Within r²SCAN+rVV10, TiZrS6 in #6 is found to have a shear elastic modulus of 26 GPa and a Young's modulus E of 66 GPa.
Within r²SCAN+rVV10, Ru2CsS2 in #139 is found to have a degree of elongation of the equilibrium particle shape of 1, a degree of flatness of the equilibrium particle shape of 1.78, a fractional area of the dominant set of symmetry-equivalent faces on the Wulff polyhedron of 37 %, a Wulff-averaged surface energy of 0.768 J/m², a ΔE_f (5 nm particle) of -0.580 eV per atom and a Wadell sphericity of the Wulff polyhedron of 0.89.
Within r²SCAN, against HSE06's band edges, a chromium atom occupying a gallium lattice site in monoclinic monocalcium gallate is found to have a donor depth below E_c of 1.78 eV, a depth of the deepest CTL from the closest band edge of 1.78 eV and an acceptor level position above E_v of 4.85 eV.
A neutral oxygen vacancy defect in cesium pentatitanate (Cs2Ti5O11) in #12 was studied in r²SCAN+U, where its M_tot(with vacancy) − M_tot(pristine) equals 2 Bohr magnetons.